cotunnite-type MnF2 [Pnma], (010) surface, 10.5 Å film by HSE06 (remark: not the ground state) => largest local magnetic moment (spin contribution) 4.452 Bohr magnetons
Mn₂GeBr₆ [C2/m, No. 12] by TASK => largest local magnetic moment (spin contribution) 4.622 Bohr magnetons
(001)-oriented Fe₃N₂ surface [Pnma, No. 62], 11.0-Å-thick slab by HISS => largest local magnetic moment (spin contribution) 3.443 Bohr magnetons
orthorhombic copper germanate [Pmma, No. 51] by HSE06+D3(BJ) => largest local magnetic moment (spin contribution) 0.752 Bohr magnetons
H2FePO5 [C2/c] by PBEsol+SOC (remark: not the ground state) => largest local magnetic moment (spin contribution) 4.038 Bohr magnetons, largest orbital moment magnitude on any atom 0.020 Bohr magnetons
copper(II) hexafluorozirconate (CuZrF₆) [C2/m, No. 12] by SCAN+rVV10 => largest local magnetic moment (spin contribution) 0.838 Bohr magnetons
KGdS₂ [R3̄m, No. 166] by HSE06 => largest local magnetic moment (spin contribution) 6.864 Bohr magnetons
(010)-oriented Ga₂MnWO₈ surface [Cmmm, No. 65], 10.0-Å-thick slab by r2SCAN+rVV10 => largest local magnetic moment (spin contribution) 2.649 Bohr magnetons